DFT results

Ti2NbSb (P4_2/mmc) by r²SCAN → width of the hyperbolic range of photon energy 0.00 eV, chroma C* 5, lightness L* 80, redness a* 0.00, yellowness b* 5, least plasma energy over polarisations 3.21 eV
TiNiSb (F-43m) by r²SCAN → width of the hyperbolic range of photon energy 0.00 eV, chroma C* 5, lightness L* 74, redness a* -3, yellowness b* -4, least plasma energy over polarisations 3.56 eV